First-principles data

otherwise H-passivated Si(001)-2×1 surface, reaction SiHCl3(g) → SiHCl2* + Cl* (dissociative adsorption; SiHCl2 goes to the P atom and Cl to the Si atom) at the two atoms of one dimer (bare Si and bare P), surface cell area 2.36 nm² by transition-state theory on r2SCAN+rVV10 (remark: this method missed its lab check on barriers) -> log10 of the rate constant of crossing the barrier in s⁻¹ (from the adsorbed state, 800 °C) 8.7, log10 of the rate constant of crossing the barrier in s⁻¹ (from the adsorbed state, 1000 °C) 9.1
F-terminated Si(100)-(2×1) (one F per dimer atom), etch step (*Si)2(*SiF)SiF + F(g) → (*Si)2SiF2 + *SiF• (F• breaking the Si-Si dimer bond; biaxially strained by -2%), 1.14 nm² supercell by r2SCAN+rVV10 (remark: not checked against measurements) -> reaction energy (from the separated reactants to the product) -3.99 eV
Al,H-codoped polar orthorhombic HfO2 (Pca2₁) with Al on 3.12% of cation sites and H on 1.56% of anion sites, mechanically free, single Hf31AlO63H SQS, monodomain, long axis as 1, polarization as 3, sign of P taken from the fluorite reference by LDA (remark: not checked against measurements) -> piezoelectric constant d33 -2.9 pm/V, piezoelectric constant d31 -1.6 pm/V, piezoelectric constant d32 -1.8 pm/V, piezoelectric constant d15 -1.9 pm/V, piezoelectric constant d24 7.5 pm/V, piezoelectric constant d33,f of a clamped film (along c) -4.07 pm/V
pre-reaction complex for the gas-phase abstraction reaction RuH2(PF3)4 + CH3 → RuH(PF3)4 + CH4, 2S+1 = 2 by r2SCAN-D4//ωB97X-D3(BJ) (remark: not checked against measurements) -> enthalpy at 298 K relative to the separated reactants -3.3 kJ/mol